Calculated properties

When a neutral Pt interstitial in tetragonal CaPt2B2C (No. 139) (30-atom cell, from the pure elements) is calculated with PET-OMat-S (machine-learned potential), the defect formation enthalpy ΔH_f is 2.79 eV.
We ran hybrid DFT (HSE06) on the (1 0 0) face of tetragonal Y4Ru3Ni (No. 139) (11.9 Å film) (remark: doubtful: it includes the strain energy of another functional's geometry) and found that its surface formation energy is 1.61 J/m^2.
In the lab, CsH (Fm-3m) shows a band gap of 4.4 eV (at zero pressure). We ran DFT (PBEsol) on CsCl-type CsH (Pm-3m) and found that its calculated energy gap is 2.50 eV.
When BeZn2SeTe2 (P3m1) is calculated with HISS, the calculated minimum direct band gap is 2.174 eV.
When the (100) surface of LaRhSiN (P4/nmm) (5.9 Å film) is calculated with DFT (r2SCAN), the surface formation energy is 1.72 J/m^2.
We ran DFT (r2SCAN) on an Ag-on-Sr substitution in monoclinic strontium metavanadate (No. 12) (1 in 6) and found that its lattice constant a is 9.300 Å, its cell parameter along the b axis is 3.621 Å, its c is 7.290 Å, its ⟨d_NN⟩ (dopant site, 6-fold coordination) is 2.304 Å and its volume change per atom is -1.587 %.
We ran hybrid DFT (HSE06) on the (1 1 0) face of monoclinic Ba2Ta2O7 (No. 12) (12.4 Å film) and found that its calculated minimum direct band gap is 5.403 eV.
When 1T-TiSSe is calculated with r²SCAN+D3(BJ), the lattice constant a is 3.467 Å, the c is 5.887 Å, the theoretical density is 4.304 g cm⁻³, the average nearest-neighbor distance ⟨d_NN⟩ is 2.457 Å and the mean spacing of neighbouring layers is 5.887 Å.